| Formula | System | Theory | Remark | Result |
|---|---|---|---|---|
| La2O3(0001) (hexagonal, hydroxylated, 10.0 OH/nm²) | band of the bend of OH bonded to two La and Mo (the lower in wavenumber of 2 such; one mode per cell) at the reacting site after the step O-H* + MoO2Cl2 → O-MoO2Cl* + HCl, cell covering 1.2 square nanometres | r2SCAN+rVV10 | such values missed their lab check in r2SCAN+rVV10; one of several forms of this termination; the product may have lower forms | harmonic wavenumber 781 cm-1; harmonic wavenumber with D in place of H 572 cm-1 |
| the reaction SiH2Cl2* → SiHCl2* + H* on Si-terminated PtSi(011) (axes b < a < c) precovered with 17.7 Pt per nm² | 1.58 nm² cell | r2SCAN+rVV10//rev-vdW-DF2 | the same calculation in rev-vdW-DF2 missed its lab check on clean surfaces' barriers; an adsorbed state may be short-lived | reverse activation barrier from the separately adsorbed products 1.37 eV |